monoclinic C6H4AgN3O3 (P21/c) by HSE06 => theoretical least direct gap 3.72 eV, theoretical band gap with spin-orbit coupling 3.67 eV
orthorhombic Sr2Ir5B4 (Fmmm) by r²SCAN => states at Fermi level with spin-orbit coupling 0.38 per eV per atom
monoclinic LaPdScS3 (P21/m) by r²SCAN => states at the Fermi level per eV per atom of its element (La 5d) 0.10, states at the Fermi level per eV per atom of its element (La 4f) 0.023, states at the Fermi level per eV per atom of its element (Pd 4d) 0.18, states at the Fermi level per eV per atom of its element (Sc 3d) 0.10, states at the Fermi level per eV per atom of its element (S 3p) 0.047
tetragonal Be4MnSe5 (I-4) by r2SCAN shifted to the HSE06 gap => refractive index at long wavelengths 2.32, electronic permittivity 5.39, refractive index at 589 nm 2.40, birefringence at long wavelengths 0.007, birefringence at 589 nm 0.008, Abbe number 23
monoclinic Ga2HfBr4Cl2 (C2/m) by r2SCAN+rVV10 => electrons per atom (filled shells, Cl 3p) 5.4, band centre from the valence band top (filled shells, Cl 3p) -2.38 eV
tetragonal Mg4PdCu3 (P4/mmm) by r²SCAN => interband ε2 (3 eV) 5.8, interband ε2 (5 eV) 3.8
Cu3PSe2S2 (Pmn21) by r²SCAN => elastic constant (C11) 120 GPa, elastic constant (C12) 60.1 GPa, elastic constant (C13) 42.7 GPa, elastic constant (C22) 126 GPa, elastic constant (C23) 50.0 GPa, elastic constant (C33) 160 GPa
hexagonal Mg2Ag (P-62m) by r²SCAN => absorption of a small sphere in water (400 to 700 nm) 8.3 μm²/μm³, absorption of a small sphere in water (700 to 1350 nm) 3.1 μm²/μm³
NbPdPt2 (Pmmn) by r²SCAN => mean Bader charge (Nb) 1.67 e, mean Bader charge (Pd) -0.28 e, mean Bader charge (Pt) -0.69 e
trigonal NiRhAsO6 (P-31c) by r2SCAN+U => nearest neighbours (As–O) 1.84 Å, nearest neighbours (Rh–O) 1.95 Å, nearest neighbours (Ni–O) 2.09 Å
triclinic C22H24N2O8 (P-1) by r2SCAN+rVV10 => hole mass (at 4° from a) 3.4 m_e, hole mass (at 8° from b) 6.0 m_e
monoclinic SrHfGeO5 (C2/c) by r²SCAN => electrons per atom (filled shells, Hf 5d) 1.7, band centre from the valence band top (filled shells, Hf 5d) -2.81 eV, electrons per atom (filled shells, Ge 4s) 0.5, band centre from the valence band top (filled shells, Ge 4s) -6.81 eV, electrons per atom (filled shells, Ge 4p) 1.0, band centre from the valence band top (filled shells, Ge 4p) -3.93 eV